[MS-PBEl] Hf-Zr-Ir compound Hf2ZrIr9 (No. 123) (remark: doubtful: it includes the strain energy of another functional's geometry): E_f = -0.78 eV/atom
[DFT-LDA] SnTaVS6 (Cm), sheet, 1 layer (remark: doubtful: it includes the strain energy of another functional's geometry): E_f = -0.83 eV/atom
[BLYP] CaMg5Ga2 (Immm) (remark: doubtful: it includes the strain energy of another functional's geometry): E_f = -0.23 eV/atom
[N12] Sc-Cu-Sn compound Sc2Cu2Sn (No. 127): E_f = -0.45 eV/atom
[r2SCAN meta-GGA] Sn2GeSi2 (C2/m): E_f = 0.10 eV/atom
[PET-OMat-S+D3(BJ) (machine-learned potential)] Mo2W2S2Te5Se (No. 8): E_f = -0.41 eV/atom
[DFT-LDA] LiNa3H4Se4 (No. 3) (remark: doubtful: it includes the strain energy of another functional's geometry): E_f = -0.61 eV/atom
[PET-OMAD-S (machine-learned potential)] Nb2HfCN2 (No. 107): E_f = -1.29 eV/atom
[vdW-DF-C09] ordered VSe0.25S0.75 (No. 6) (remark: doubtful: it includes the strain energy of another functional's geometry): E_f = -1.09 eV/atom
[HSE06 hybrid DFT] Al6B2N2As5P (No. 1) (remark: doubtful: it includes the strain energy of another functional's geometry): E_f = -0.38 eV/atom
[r2SCAN meta-GGA] vanadium titanium oxide V2TiO5 (No. 63): E_f = -2.89 eV/atom
[HSE06 hybrid DFT] Pd2NiSb6 (P-31m) (remark: doubtful: it includes the strain energy of another functional's geometry): E_f = -0.31 eV/atom